First-principles data

LaNi₂Si₂(100) surface (P4/nmm, No. 129), 6.1 Å thick film by HSE06 (remark: doubtful: it includes the strain energy of another functional's geometry) => γ_surf 1.46 J/m²
HgInPSe(11-20) surface (R3m, No. 160), 8.4 Å thick film by WC (remark: doubtful: it includes the strain energy of another functional's geometry) => γ_surf 0.47 J/m²
RbGaPH(11-20) surface (P3m1, No. 156), 7.9 Å thick film by LDA (remark: doubtful: it includes the strain energy of another functional's geometry) => γ_surf 0.55 J/m²
Rb2NaMnH6 (P-3m1), (11-20) surface, 5.9 Å film by r²SCAN => γ_surf 0.26 J/m²
SrAuBi(11-20) surface (P-6m2, No. 187), 11.9 Å thick film by PBEsol => γ_surf 0.63 J/m²
tetragonal triuranium silicide(101) surface, 4.8 Å thick film by r²SCAN => γ_surf 1.68 J/m²
Fe₆Ga(10-11) surface (R-3m, No. 166), 10.2 Å thick film by PBEsol => γ_surf 2.94 J/m²
ScWO₄(010) surface (Cmmm, No. 65), 10.4 Å thick film by PET-OMat-S (machine-learned potential) => γ_surf 0.71 J/m²
WMo₃Ru₄(11-20) surface (P-6m2, No. 187), 5.5 Å thick film by PET-OMAD-S (machine-learned potential) => γ_surf 2.94 J/m²
Hf₂ZnSi(100) surface (P2₁/m, No. 11), 9.9 Å thick film by r²SCAN => γ_surf 2.14 J/m²
In3Ga2Te5 (I4/mmm), (100) surface, 8.6 Å film by LDA (remark: doubtful: it includes the strain energy of another functional's geometry) => γ_surf 0.43 J/m²
Ag₉Cu(110) surface (P4/m, No. 83), 18.0 Å thick film by LDA (remark: doubtful: it includes the strain energy of another functional's geometry) => γ_surf 1.65 J/m²